DFT results

According to r2SCAN+rVV10, a short-circuited W(110)/ZrO2(001)/W(110) capacitor with a polar Pca2_1 film (8 cation planes thick, bcc W strained to fit the film, abrupt single-domain model, polarization counted from cubic fluorite, with 1 O added for each outermost cation at its top interface, polarized toward the top interface, planes counted from the interface that the polarization points away from) (remark: not checked against measurements) has an out-of-plane polar shift between the cation and anion sublattices at cation layer 8 of 0.26 angstrom.